When Zr2PtS6 (P-31m) (+2% biaxial strain in the (0001) plane, other dimensions held) is calculated with M06-2X, the calculated band-gap energy is 4.38 eV.

When At2 Ca1 (P-3m1) is calculated with rev-vdW-DF2, the Voigt–Reuss–Hill shear modulus is 7.34 GPa, the Young's modulus E in the Hill approximation is 18.55 GPa, the elastic stiffness coefficient c11 is 28.65 GPa, the elastic stiffness coefficient c12 is 7.91 GPa and the elastic stiffness coefficient c13 is 7.07 GPa.

When Cd5 S2 Te4 Zn1 (Cm) is calculated with r²SCAN, the calculated smallest direct gap is 0.959 eV.

When Cu3 Mg3 P4 (P-43m) is calculated with LDA, the near-Fermi-level density of states (DOS, window half-width ≈ 0.2 eV) is 0.457 states/eV per atom.

We ran rigid-ion Morse (force field) on Ca2 O4 Sn1 (Pbam) ((010)-plane biaxial strain: +3%, cell clamped out of plane) and found that its E_strain is 21.60 meV/atom and its average in-plane stress (σ_xx + σ_yy)/2 (tensile > 0) is 8.066 GPa.

We ran r²SCAN on Pb3 Sn1 Te5 Zn1 (R3m) (remark: doubtful: it includes the strain energy of another functional's geometry) and found that its ΔH_f is -0.37 eV/atom.

When C5 Si4 Zr1 (R3m) is calculated with MACE-MPA-0 (machine-learned potential), the ΔH_f is -0.09 eV/atom.

We ran PBEsol on Co5 Fe2 Ni5 (C2/m) (+0.5% (010) biaxial strain) and found that its net spin moment is 1.37 μB/atom.

When tungsten bronze K2LaNb5O15 (-1.2% (001) biaxial strain) is calculated with r²SCAN, the conduction-band effective mass is 0.75 mₑ.

When Ag1 Al3 Ba2 Cd4 (P-4m2) is calculated with r²SCAN, the density is 5.806 g/cc, the mean nearest-neighbour (NN) spacing is 2.950 Å, the lattice constant a is 4.846 Å, the cell parameter along the c axis is 11.12 Å and the average distance from the Cd site to its first coordination shell is 2.797 Å.

When Ge1 S1 Se1 Sn1 (Pm) is calculated with LDA, the atomic volume is 22.5 A^3/atom.

We ran r2SCAN+D3(BJ)-ATM on BAlAs2 (P3m1) and found that its calculated band-gap energy is 0.35 eV.

When Nb1 O2 (I41/amd) (-3% (001) biaxial strain) is calculated with MACE-MPA-0 (machine-learned potential) (remark: doubtful: it relaxed to a cell whose proportions differ from the given one's by over 8%), the E_strain is 38.90 meV/atom and the average in-plane stress (σ_xx + σ_yy)/2 (tensile > 0) is -16.76 GPa.

We ran SevenNet-0 (machine-learned potential) on Cu1 Ni2 Zr3 (P4/mmm) and found that its ΔH_f is -0.26 eV/atom.

We ran PBEsol+SOC on Ir1 Mn1 (P4/mmm) (+0.5% (001) biaxial strain) and found that its near-Fermi-level density of states (DOS, window half-width ≈ 0.4 eV) is 0.990 states/eV per atom, its maximum site-projected spin moment is 2.097 μ_B and its max. abs. orbital moment on a single atom is 0.065 μ_B.

When Al1 In1 N4 Y2 (C2/m) is calculated with PET-OMat-S+D3(BJ) (machine-learned potential), the bulk modulus B is 173 GPa.

When Ir2 Ta1 (Cmmm) (ε_[100] = -4.5%, uniaxial) is calculated with r²SCAN, the lattice constant a is 3.755 Å, the b-axis length is 12.26 Å, the cell parameter along the c axis is 3.933 Å, the density is 20.74 g/cc, the mean nearest-neighbour (NN) spacing is 2.704 Å and the smallest first-neighbour distance of iridium is 2.687 Å.

We ran PBEsol on CaAlBr6 (Fm-3m) and found that its atomic volume is 37.2 A^3/atom.

We ran r²SCAN on Ge1 Rb2 Sb2 (Ibam) and found that its ΔH_f is -0.43 eV/atom.

When Au2 Cu2 La1 (I4/mmm) is calculated with PBEsol, the atomic volume is 19.2 A^3/atom.

We ran LMBJ on KIrSe2 (R-3m) (on the lattice of KIrS2) and found that its calculated smallest direct gap is 1.824 eV.

We ran r²SCAN on Co1 F6 Ga1 (R-3) (ε = +1.5% along [0001], all other strain components zero) and found that its net spin moment is 0.50 μB/atom.

We ran r²SCAN on Al6 Ca1 Pt2 Sr1 (Amm2) and found that its lattice constant a is 6.087 Å, its b-axis length is 6.084 Å, its cell parameter along the c axis is 10.91 Å, its density is 5.586 g/cc and its mean nearest-neighbour (NN) spacing is 2.641 Å.

We ran HSE06 on Mg1 Pt2 (Fd-3m) and found that its calculated band-gap energy is 0.00 eV.